Simulation summary

When SbSe2 (P-3m1) is calculated with r2SCAN+rVV10, the energy of formation is -0.18 eV per atom.
When La2 Sr1 Te4 (I-42d, #122) (temperature: 300, mass of: Sr, mass: 207.2) is calculated with Boltzmann equation in PET-MAD, on a structure that the potential relaxed and DFT didn't, with Sr's mass set to 207.2, the share of the lattice thermal conductivity that is tunnelling between modes at 300 K by the Boltzmann equation in a learned potential, with one element's mass changed is 19.03 %, the share of the heat-carrying phonons' scattering that is by four-phonon collisions at 300 K by the Boltzmann equation in a learned potential, with one element's mass changed is 9.1 %, the free path beyond which half of the heat is carried at 300 K by the Boltzmann equation in a learned potential, with one element's mass changed is 10.8 nm, the lattice thermal conductivity along a at 300 K by the Boltzmann equation in a learned potential, with one element's mass changed is 0.82 W/(m K), the lattice thermal conductivity along b at 300 K by the Boltzmann equation in a learned potential, with one element's mass changed is 0.82 W/(m K) and the lattice thermal conductivity along c at 300 K by the Boltzmann equation in a learned potential, with one element's mass changed is 0.93 W/(m K).
We ran r2SCAN on a (14-50)-oriented surface of Bi6 Nb1 O12 (R-3, #148) and found that its surface energy is 0.29 J/m².
We ran HSE06 on MgSb2 (I4122) and found that its calculated least direct gap is 1.40 eV.
When Fe7 Mn2 (P-3m1, #164) is calculated with r2SCAN, the bulk modulus is 140 GPa.
When Mg2 Te3 Zn1 (Cc, #9) (gap: HSE06, wavelength: 440, thickness: 500) is calculated with r2SCAN, the calculated Kane energy of the transition across the least direct gap is 12.68 eV.
We ran r2SCAN+rVV10 on Ca4 O5 Tl1 (I4/m, #87) and found that its net moment is 0.00 μB per atom.
We ran r2SCAN on Ag1 Ca2 Co1 N2 (Pmmm, #47) and found that its net moment is 0.00 μB per atom.
We ran r2SCAN on As1 N1 Th1 Zn1 (R-3m, #166) and found that its lattice thermal conductivity along a at 300 K by the Boltzmann equation in r2SCAN is 10.05 W/(m K), its lattice thermal conductivity along b at 300 K by the Boltzmann equation in r2SCAN is 10.05 W/(m K), its lattice thermal conductivity along c at 300 K by the Boltzmann equation in r2SCAN is 3.96 W/(m K), its free path beyond which half of the heat is carried at 300 K by the Boltzmann equation in r2SCAN is 75.1 nm, its mean lattice thermal conductivity with one isotope of each element at 300 K by the Boltzmann equation in r2SCAN is 8.09 W/(m K) and its share of the heat-carrying phonons' scattering that is by four-phonon collisions at 300 K by the Boltzmann equation in r2SCAN is 6.0 %.
When Y5Ni2Bi (I4/mcm) is calculated with r2SCAN, the bulk modulus is 63 GPa.
We ran r2SCAN on a (130)-oriented surface of Mo2 Nb1 W3 (Imma, #74) and found that its surface energy is 3.38 J/m².
When Bi3 Th4 (I-43d, #220) is calculated with r2SCAN+rVV10, Reuss's bound at 300 K, the Reuss bulk modulus at 300 K by r2SCAN with dispersion forces is 73.0 GPa.
When a (10-17)-oriented surface of Co8 Ta1 Ti3 (R3m, #160) is calculated with r2SCAN, the surface energy is 2.62 J/m².
When the (031) surface of Sc3AuO (Imma) is calculated with r2SCAN, the work function is 3.65 eV.
We ran r2SCAN on Mg1 O4 Pt1 Zn1 (P4122, #91) (temperature: 300, grain: 20) and found that its lattice thermal conductivity in its best direction at 300 K by the Boltzmann equation in r2SCAN is 33.66 W/(m K), its mean lattice thermal conductivity with one isotope of each element at 300 K by the Boltzmann equation in r2SCAN is 31.58 W/(m K), its share of the heat-carrying phonons' scattering that is by four-phonon collisions at 300 K by the Boltzmann equation in r2SCAN is 3.6 %, its free path beyond which half of the heat is carried at 300 K by the Boltzmann equation in r2SCAN is 268.3 nm, its lattice thermal conductivity along a at 300 K by the Boltzmann equation in r2SCAN is 29.82 W/(m K) and its lattice thermal conductivity along b at 300 K by the Boltzmann equation in r2SCAN is 29.82 W/(m K).
We ran r2SCAN+rVV10 on a (001)-oriented surface of ordered CdTe0.25Se0.75 (Pmm2, #25) and found that its surface energy is 0.54 J/m².
When Cu2 Hg1 S3 Sn1 Te1 (Cm, #8) is calculated with r2SCAN, the electron-phonon coupling λ with 0.1 holes per atom in r2SCAN is 0.25, the logarithmic mean energy of the phonons that couple with 0.1 holes per atom in r2SCAN is 10.7 meV, the superconducting temperature by anisotropic theory with 0.1 holes per atom in r2SCAN is 0.0 K and the superconducting temperature with 0.1 holes per atom in r2SCAN is 0.0 K.
We ran r2SCAN+rVV10 on NaIn5S8 (R-3m) and found that its density is 4.43 g/cm³, its energy above competing phases is 37 meV/atom and its cohesive energy is 3.62 eV/atom.
We ran r2SCAN+rVV10 on Al3 Fe7 (C2/m, #12) and found that its largest atomic moment is 2.68 μB, its magnetisation is 1.63 T, its size of the spin polarisation at Fermi level is 10 % and its lead of parallel spins over the best other order is 55 meV per magnetic atom.
We ran r2SCAN with independent particles and G0W0's gap, at long wavelengths on ordered MgTe0.75Se0.25 (P-4m2, #115) (gap: G0W0, wavelength: 589, thickness: 10000) and found that its long-wave refractive index by independent particles is 2.12 and its long-wave birefringence by independent particles is 0.009.
When Hg1 O4 Sc2 (C2/m, #12) is calculated with r2SCANh, the electronic permittivity is 4.79, the lowest optical vibration at Γ is 30 cm⁻¹ and the highest vibration at Γ, with the longitudinal shift is 755 cm⁻¹.
When Ti2GeO6 (P-31m) is calculated with B3LYP, the calculated band gap is 3.08 eV.
We ran HSE06 on TeSe2 (C2) and found that its calculated band gap is 1.17 eV.
When a (100)-oriented surface of Si1 Te2 (I-42d, #122) is calculated with r2SCAN+rVV10 (remark: may be polar), the surface energy is 0.57 J/m².